Computed values

1. Cu₃InO₂ [P2], (001) biaxial strain, ε = +2.4%: LDA volume 14.6 Å^3/atom
2. SnZr₃Ba₄O₁₂ [P4/mmm], (001) biaxial strain, ε = -1%: r²SCAN electron effective mass m* 0.59 m_0
3. FeSi-type RuSi: AM05 ν (Hill average) 0.287, longitudinal sound speed in the polycrystalline material 6.892 km s⁻¹, transverse acoustic velocity v_T in polycrystalline form 3.769 km s⁻¹, Debye temperature from elastic wave velocities 534.0 K
4. PtIrSi₂ [Pmn2₁], [100] axis strained uniaxially by +1%: LDA electronic density of states near the Fermi level (within about 0.2 eV) 0.131 states/eV per atom
5. ilmenite-type SnCaO₃: PBE+D3(BJ) electron effective mass m* 0.38 m_0
6. Si₃GeSn₂ [Cm], [001] axis strained uniaxially by -2.25%: GGA-PBEsol strain-induced change in total energy 4.257 meV atom⁻¹, stress along the uniaxial loading direction (positive for tension) -2.364 GPa
7. ZnCdMg₄O₆ [P3̄m1]: r²SCAN harmonic average of the effective mass of holes over crystal directions 1.353 m_0
8. W2TiSnS8 [P-6m2]: r2SCAN+rVV10 electronic density of states near the Fermi level (within about 0.4 eV) 0.195 states/eV per atom
9. NiCu2Be [P4/mmm], on the lattice of NiCu2Zn: r²SCAN net magnetization 0.00 Bohr magnetons per atom
10. ScSbSTe₂ [R3m]: r²SCAN (remark: doubtful: it includes the strain energy of another functional's geometry) formation energy per atom -0.88 eV per atom
11. CsLiZnF4 [P4/mmm]: r2SCAN+rVV10 harmonic average of the effective mass of holes over crystal directions 1.647 m_0
12. tetragonal TiPbO₃: TPSS (remark: doubtful: it includes the strain energy of another functional's geometry) relative total energy (Pm3̄m phase taken as zero) -2.15 meV atom⁻¹
13. Al₃Ni [R3̄m]: GGA-PBEsol volume 14.2 Å^3/atom
14. InSc₂Y₃P₆ [P3m1]: GGA-PBEsol elastic modulus C33 152.8 GPa, elastic modulus C44 50.43 GPa, ν (Hill average) 0.273, longitudinal sound speed in the polycrystalline material 6.024 km s⁻¹, transverse acoustic velocity v_T in polycrystalline form 3.364 km s⁻¹, Debye temperature from elastic wave velocities 407.8 K
15. HgMnSe₂ [Cm], [001] axis strained uniaxially by +1%: SevenNet-0+D3(BJ) (machine-learned potential) volume 27.2 Å^3/atom
16. Mg₂H₂O₃, atomically thin sheet, isotropic in-plane strain of +3%: LDA lowest optical phonon frequency at Γ (imaginary shown as negative) 135.1 1/cm